Relaxed structures from a DFT study of Al on Ti's site at the coherent twin boundary through the cations on (111) in TiN (Fm-3m)

They can include metastable forms and reference structures, such as a clean host or a free molecule. Learned potentials proposed many of the starting structures, and made any amorphous part.

A guest at one site (AlN126Ti125), relaxed in r2SCAN:
252
Lattice="8.9782 0 0 -4.4891 7.7754 0 0 0 34.3876" pbc="T T T"
Ti 1.496 0.864 1.159
Ti 4.489 0.863 1.152
Ti 7.482 0.863 1.152
Ti 0.001 3.456 1.152
Ti 2.992 3.456 1.152
Ti 5.985 3.456 1.155
Ti -1.495 6.048 1.152
Ti 1.496 6.048 1.154
Ti 4.488 6.048 1.152
N -0.001 1.729 2.37
N 2.994 1.729 2.37
N 5.985 1.728 2.371
N -1.497 4.319 2.371
N 1.496 4.32 2.374
N 4.489 4.319 2.371
N -2.993 6.91 2.37
N 0 6.912 2.374
N 2.993 6.912 2.374
Ti 0 0 3.586
Ti 2.992 0 3.586
Ti 5.985 0.003 3.591
Ti -1.492 2.589 3.589
Ti 1.496 2.591 3.586
Ti 4.485 2.589 3.589
Ti -2.993 5.188 3.589
Ti -0.003 5.182 3.591
Ti 2.996 5.182 3.591
N 1.496 0.864 4.811
N 4.489 0.861 4.825
N 7.482 0.861 4.825
N 0.003 3.458 4.825
N 2.99 3.458 4.825
N 5.985 3.456 4.819
N -1.493 6.049 4.825
N 1.496 6.048 4.82
N 4.486 6.049 4.825
Ti 0.002 1.727 6.034
Ti 2.991 1.727 6.034
Ti 5.985 1.732 6.042
Ti -1.5 4.318 6.042
Ti 1.496 4.321 6.046
Ti 4.493 4.318 6.042
Ti -2.993 6.913 6.034
Ti 0.001 6.911 6.046
Ti 2.992 6.911 6.046
N 5.985 0 7.232
N -1.495 2.591 7.233
N 4.488 2.591 7.233
N -2.993 5.185 7.233
N 0 5.184 7.232
N 2.993 5.184 7.232
N 0.035 0.02 7.251
N 2.958 0.02 7.251
N 1.496 2.552 7.251
Al 1.496 0.864 8.526
Ti 4.51 0.859 8.525
Ti 7.461 0.859 8.525
Ti -0.006 3.476 8.525
Ti 2.999 3.476 8.525
Ti 5.985 3.456 8.525
Ti -1.482 6.032 8.525
Ti 1.496 6.048 8.525
Ti 4.474 6.032 8.525
N 0.035 0.02 9.799
N 2.958 0.02 9.799
N 5.985 0 9.818
N -1.495 2.591 9.818
N 1.496 2.552 9.799
N 4.488 2.591 9.818
N -2.993 5.185 9.818
N 0 5.184 9.818
N 2.993 5.184 9.818
Ti 0.001 1.727 11.017
Ti 2.991 1.727 11.017
Ti 5.985 1.732 11.009
Ti -1.5 4.318 11.009
Ti 1.496 4.32 11.005
Ti 4.493 4.318 11.009
Ti -2.993 6.913 11.017
Ti 0.001 6.911 11.005
Ti 2.992 6.911 11.005
N 1.496 0.864 12.24
N 4.489 0.861 12.226
N 7.482 0.861 12.226
N 0.003 3.458 12.226
N 2.99 3.458 12.226
N 5.985 3.456 12.231
N -1.493 6.049 12.226
N 1.496 6.048 12.231
N 4.486 6.049 12.226
Ti 0 0 13.465
Ti 2.993 0 13.465
Ti 5.985 0.004 13.46
Ti -1.492 2.589 13.461
Ti 1.496 2.592 13.465
Ti 4.485 2.589 13.461
Ti -2.993 5.189 13.461
Ti -0.003 5.182 13.46
Ti 2.996 5.182 13.46
N -0.001 1.729 14.681
N 2.994 1.729 14.681
N 5.985 1.728 14.68
N -1.497 4.32 14.68
N 1.496 4.32 14.677
N 4.489 4.32 14.68
N -2.993 6.91 14.681
N 0 6.911 14.677
N 2.993 6.911 14.677
Ti 1.496 0.864 15.891
Ti 4.489 0.863 15.899
Ti 7.482 0.863 15.899
Ti 0.001 3.456 15.899
Ti 2.992 3.456 15.899
Ti 5.985 3.456 15.895
Ti -1.495 6.048 15.899
Ti 1.496 6.048 15.896
Ti 4.488 6.048 15.899
N 0.001 0 17.122
N 2.992 0 17.122
N 5.985 0.001 17.121
N -1.497 2.592 17.12
N 1.496 2.591 17.122
N 4.489 2.592 17.12
N -2.993 5.183 17.12
N -0.001 5.183 17.121
N 2.993 5.183 17.121
Ti -0.001 1.728 18.346
Ti 2.994 1.728 18.346
Ti 5.985 1.729 18.345
Ti -1.497 4.319 18.345
Ti 1.496 4.322 18.346
Ti 4.49 4.319 18.345
Ti -2.993 6.911 18.346
Ti 0.002 6.91 18.346
Ti 2.991 6.91 18.346
N 1.496 0.864 19.561
N 4.489 0.864 19.563
N 7.482 0.864 19.563
N 0.001 3.455 19.563
N 2.992 3.455 19.563
N 5.985 3.456 19.562
N -1.496 6.048 19.563
N 1.496 6.048 19.563
N 4.489 6.048 19.563
Ti 0.002 0.001 20.779
Ti 2.991 0.001 20.779
Ti 5.985 0 20.776
Ti -1.497 2.592 20.778
Ti 1.496 2.59 20.779
Ti 4.49 2.592 20.778
Ti -2.993 5.183 20.778
Ti 0 5.184 20.776
Ti 2.993 5.184 20.776
N 0 1.728 22.015
N 2.993 1.728 22.015
N 5.985 1.728 22.016
N -1.497 4.32 22.016
N 1.496 4.321 22.016
N 4.489 4.32 22.016
N -2.993 6.911 22.015
N 0.001 6.911 22.016
N 2.992 6.911 22.016
Ti 1.496 0.864 23.236
Ti 4.488 0.864 23.234
Ti 7.483 0.864 23.234
Ti 0 3.455 23.234
Ti 2.993 3.455 23.234
Ti 5.985 3.456 23.237
Ti -1.497 6.048 23.234
Ti 1.496 6.048 23.239
Ti 4.49 6.048 23.234
N 0 0 24.425
N 2.993 0 24.425
N 5.985 0 24.425
N -1.497 2.592 24.425
N 1.496 2.592 24.425
N 4.49 2.592 24.425
N -2.993 5.183 24.425
N 0 5.184 24.425
N 2.993 5.184 24.425
Ti 0 1.728 25.719
Ti 2.993 1.728 25.719
Ti 5.985 1.727 25.719
Ti -1.496 4.32 25.719
Ti 1.496 4.319 25.719
Ti 4.488 4.32 25.719
Ti -2.993 6.911 25.719
Ti 0 6.912 25.719
Ti 2.993 6.912 25.719
N 0 0 27.014
N 2.993 0 27.014
N 5.985 0 27.014
N -1.497 2.592 27.014
N 1.496 2.592 27.014
N 4.49 2.592 27.014
N -2.993 5.183 27.014
N 0 5.184 27.014
N 2.993 5.184 27.014
Ti 1.496 0.864 28.203
Ti 4.488 0.864 28.204
Ti 7.483 0.864 28.204
Ti 0 3.455 28.204
Ti 2.993 3.455 28.204
Ti 5.985 3.456 28.201
Ti -1.497 6.048 28.204
Ti 1.496 6.048 28.2
Ti 4.49 6.048 28.204
N 0 1.728 29.423
N 2.993 1.728 29.423
N 5.985 1.728 29.423
N -1.497 4.32 29.423
N 1.496 4.32 29.423
N 4.489 4.32 29.423
N -2.993 6.911 29.423
N 0.001 6.911 29.423
N 2.992 6.911 29.423
Ti 0.002 0.001 30.66
Ti 2.991 0.001 30.66
Ti 5.985 0 30.662
Ti -1.497 2.592 30.661
Ti 1.496 2.59 30.66
Ti 4.49 2.592 30.661
Ti -2.993 5.183 30.661
Ti 0 5.184 30.662
Ti 2.993 5.184 30.662
N 1.496 0.864 31.877
N 4.489 0.864 31.876
N 7.482 0.864 31.876
N 0 3.455 31.876
N 2.992 3.455 31.876
N 5.985 3.456 31.876
N -1.496 6.048 31.876
N 1.496 6.048 31.875
N 4.489 6.048 31.876
Ti -0.001 1.728 33.093
Ti 2.994 1.728 33.093
Ti 5.985 1.728 33.093
Ti -1.497 4.319 33.093
Ti 1.496 4.322 33.093
Ti 4.49 4.319 33.093
Ti -2.993 6.91 33.093
Ti 0.002 6.91 33.093
Ti 2.991 6.91 33.093
N 0.001 0 34.317
N 2.992 0 34.317
N 5.985 0.001 34.317
N -1.497 2.592 34.318
N 1.496 2.591 34.317
N 4.489 2.592 34.318
N -2.993 5.183 34.318
N 0 5.183 34.317
N 2.993 5.183 34.317

A guest at one site (AlN126Ti125), relaxed in r2SCAN:
252
Lattice="8.9782 0 0 -4.4891 7.7754 0 0 0 34.3876" pbc="T T T"
Al 1.496 0.864 1.14
Ti 5.985 3.456 1.146
Ti 4.502 0.864 1.157
Ti 7.469 0.864 1.157
Ti -0.007 3.467 1.157
Ti 2.999 3.467 1.157
Ti -1.49 6.036 1.157
Ti 1.496 6.048 1.151
Ti 4.483 6.036 1.157
N 0.052 1.698 2.326
N 2.941 1.698 2.326
N -2.993 6.972 2.326
N 5.985 1.731 2.37
N -1.499 4.318 2.37
N 1.496 4.32 2.369
N 4.491 4.318 2.37
N 0.001 6.911 2.369
N 2.992 6.911 2.369
Ti 0 0 3.59
Ti 2.993 0 3.59
Ti 1.496 2.592 3.59
Ti 4.499 2.597 3.579
Ti 7.472 2.597 3.579
Ti 0.005 5.187 3.578
Ti 2.987 5.187 3.578
Ti 5.985 5.172 3.579
Ti 1.496 7.769 3.578
N 1.496 0.864 4.822
N 4.488 0.867 4.813
N 7.483 0.867 4.813
N -0.002 3.453 4.813
N 2.995 3.453 4.813
N 5.985 3.456 4.82
N -1.5 6.047 4.813
N 1.496 6.048 4.822
N 4.493 6.047 4.813
Ti 0.004 1.725 6.038
Ti 2.988 1.725 6.038
Ti 5.985 1.725 6.033
Ti -1.494 4.321 6.033
Ti 1.496 4.318 6.036
Ti 4.487 4.321 6.033
Ti -2.993 6.916 6.038
Ti -0.002 6.912 6.036
Ti 2.994 6.912 6.036
N 2.994 -0.001 7.228
N 5.985 0.001 7.228
N 8.977 -0.001 7.228
N -1.497 2.592 7.224
N 1.496 2.593 7.228
N 4.49 2.592 7.224
N -2.993 5.183 7.224
N -0.001 5.183 7.228
N 2.993 5.183 7.228
Ti 1.496 0.864 8.521
Ti 4.49 0.865 8.522
Ti 7.481 0.865 8.522
Ti -0.001 3.456 8.522
Ti 2.994 3.456 8.522
Ti 5.985 3.456 8.522
Ti -1.497 6.047 8.522
Ti 1.496 6.048 8.522
Ti 4.49 6.047 8.522
N 2.994 0 9.817
N 5.985 0 9.817
N 8.977 0 9.817
N -1.496 2.592 9.816
N 1.496 2.593 9.817
N 4.489 2.592 9.816
N -2.993 5.184 9.816
N 0 5.184 9.817
N 2.992 5.184 9.817
Ti 0.001 1.728 11.005
Ti 2.992 1.728 11.005
Ti 5.985 1.728 11.004
Ti -1.496 4.32 11.004
Ti 1.496 4.32 11.006
Ti 4.489 4.32 11.004
Ti -2.993 6.912 11.005
Ti 0.001 6.911 11.006
Ti 2.992 6.911 11.006
N 1.496 0.864 12.226
N 4.489 0.864 12.226
N 7.482 0.864 12.226
N 0 3.456 12.226
N 2.993 3.456 12.226
N 5.985 3.456 12.225
N -1.497 6.047 12.226
N 1.496 6.048 12.227
N 4.489 6.047 12.226
Ti 0 0 13.465
Ti 2.993 0 13.465
Ti 5.985 0 13.465
Ti -1.497 2.592 13.466
Ti 1.496 2.592 13.465
Ti 4.489 2.592 13.466
Ti -2.993 5.183 13.466
Ti 0 5.184 13.465
Ti 2.992 5.184 13.465
N 0 1.728 14.68
N 2.993 1.728 14.68
N 5.985 1.728 14.68
N -1.496 4.32 14.68
N 1.496 4.32 14.68
N 4.489 4.32 14.68
N -2.993 6.912 14.68
N 0 6.911 14.68
N 2.993 6.911 14.68
Ti 1.496 0.864 15.897
Ti 4.489 0.864 15.896
Ti 7.482 0.864 15.896
Ti 0 3.456 15.896
Ti 2.993 3.456 15.896
Ti 5.985 3.456 15.896
Ti -1.496 6.047 15.896
Ti 1.496 6.048 15.897
Ti 4.489 6.047 15.896
N 0 0 17.122
N 2.993 0 17.122
N 5.985 0 17.122
N -1.496 2.592 17.122
N 1.496 2.592 17.122
N 4.489 2.592 17.122
N -2.993 5.184 17.122
N 0 5.184 17.122
N 2.993 5.184 17.122
Ti 0 1.728 18.348
Ti 2.993 1.728 18.348
Ti 5.985 1.728 18.348
Ti -1.496 4.32 18.348
Ti 1.496 4.319 18.348
Ti 4.489 4.32 18.348
Ti -2.993 6.911 18.348
Ti 0 6.912 18.348
Ti 2.993 6.912 18.348
N 1.496 0.864 19.565
N 4.489 0.864 19.564
N 7.482 0.864 19.564
N 0 3.456 19.564
N 2.993 3.456 19.564
N 5.985 3.456 19.565
N -1.496 6.047 19.564
N 1.496 6.048 19.565
N 4.489 6.047 19.564
Ti -0.001 0 20.779
Ti 2.993 0 20.779
Ti 5.985 0 20.78
Ti -1.496 2.592 20.78
Ti 1.496 2.592 20.779
Ti 4.489 2.592 20.78
Ti -2.993 5.184 20.78
Ti 0 5.183 20.78
Ti 2.993 5.183 20.78
N 0 1.728 22.018
N 2.993 1.728 22.018
N 5.985 1.728 22.018
N -1.496 4.32 22.018
N 1.496 4.319 22.018
N 4.489 4.32 22.018
N -2.993 6.911 22.018
N 0 6.912 22.018
N 2.993 6.912 22.018
Ti 1.496 0.864 23.237
Ti 4.489 0.864 23.239
Ti 7.482 0.864 23.239
Ti 0 3.456 23.239
Ti 2.992 3.456 23.239
Ti 5.985 3.456 23.238
Ti -1.496 6.048 23.239
Ti 1.496 6.048 23.236
Ti 4.489 6.048 23.239
N 0 0 24.429
N 2.993 0 24.429
N 5.985 0 24.428
N -1.496 2.592 24.428
N 1.496 2.592 24.429
N 4.489 2.592 24.428
N -2.993 5.184 24.428
N 0 5.184 24.428
N 2.993 5.184 24.428
Ti 0 1.728 25.723
Ti 2.993 1.728 25.723
Ti 5.985 1.729 25.724
Ti -1.498 4.319 25.724
Ti 1.496 4.321 25.723
Ti 4.49 4.319 25.724
Ti -2.993 6.912 25.723
Ti 0.001 6.911 25.723
Ti 2.992 6.911 25.723
N 0.001 0 27.018
N 2.992 0 27.018
N 5.985 0.001 27.018
N -1.497 2.592 27.019
N 1.496 2.591 27.018
N 4.489 2.592 27.019
N -2.993 5.183 27.019
N 0 5.183 27.018
N 2.993 5.183 27.018
Ti 1.496 0.864 28.216
Ti 4.488 0.864 28.204
Ti 7.483 0.864 28.204
Ti 0.001 3.455 28.204
Ti 2.992 3.455 28.204
Ti 5.985 3.456 28.213
Ti -1.497 6.048 28.204
Ti 1.496 6.048 28.206
Ti 4.489 6.048 28.204
N -0.002 1.729 29.426
N 2.995 1.729 29.426
N 5.985 1.727 29.427
N -1.496 4.32 29.427
N 1.496 4.32 29.429
N 4.488 4.32 29.427
N -2.993 6.909 29.426
N 0.001 6.911 29.429
N 2.992 6.911 29.429
Ti 0.001 0.001 30.667
Ti 2.991 0.001 30.667
Ti 5.985 0.008 30.671
Ti -1.49 2.588 30.668
Ti 1.496 2.59 30.667
Ti 4.482 2.588 30.668
Ti -2.993 5.192 30.668
Ti -0.007 5.18 30.671
Ti 3 5.18 30.671
N 1.496 0.864 31.877
N 4.489 0.86 31.884
N 7.482 0.86 31.884
N 0.003 3.457 31.884
N 2.989 3.457 31.884
N 5.985 3.456 31.875
N -1.493 6.05 31.884
N 1.496 6.048 31.877
N 4.486 6.05 31.884
Ti -0.006 1.731 33.082
Ti 2.998 1.731 33.082
Ti 5.985 1.728 33.097
Ti -1.497 4.319 33.097
Ti 1.496 4.326 33.095
Ti 4.49 4.319 33.097
Ti -2.993 6.905 33.082
Ti 0.005 6.908 33.095
Ti 2.988 6.908 33.095
N -1.497 2.592 34.317
N 4.489 2.592 34.317
N -2.993 5.183 34.317
N 0.002 5.185 34.316
N 2.991 5.185 34.316
N 1.496 7.773 34.316
N 0.05 0.029 34.357
N 2.943 0.029 34.357
N 1.496 2.534 34.357
